Calculated properties

C2/c Nb2O5(100) on R-3 CaPdF6(01-12) by r2SCAN+rVV10 with HSE06 band edges => valence offset (film less substrate) 1.63 eV, conduction offset (film less substrate) 1.30 eV
orthorhombic Sc2Te3(001)/cubic Xe(100), fit 2 by r2SCAN+rVV10 => work of separation 0.127 J/m², shortest distance across 3.40 Å, interface dipole 0.402 eV
Fd-3m Si(110) on Ia-3 Y2O3(110) by r2SCAN+rVV10 with HSE06 band edges => valence offset (film less substrate) 3.50 eV, conduction offset (film less substrate) -1.07 eV; vs measured: the interface of Si with Y2O3: valence band offset 1.6 eV (Si's edge is the higher, film, XPS), conduction band offset 3.3 eV (in size, film, XPS)
cubic Fe(100)/tetragonal Sr2TiO4(001) by r2SCAN+rVV10 (remark: this method failed a lab check: work of separation) => work of separation 1.27 J/m²
V2C [Pbcn] by r²SCAN => density 5.84 g/cm³, energy above competing phases 9 meV/atom, cohesive energy 6.22 eV/atom, states at Fermi level 0.46 per eV per atom; vs measured: V2C (hexagonal, P63/mmc): density 5.75 g/cm³ (theoretical)
corundum-type Mg4Nb2O9(0001)/pyrite-type RuTe2(111) by r2SCAN+rVV10 => work of separation 0.529 J/m², shortest distance across 2.83 Å, interface dipole 0.00415 eV
amorphous SiO2 with a PtTa overlayer by r2SCAN with HSE06 band edges (remark: a learned potential made the glass; doubtful) => hole barrier 4.94 eV
rhombohedral Fe3Co2In3 [R3m] by r²SCAN => volume 14.7 Å³ per atom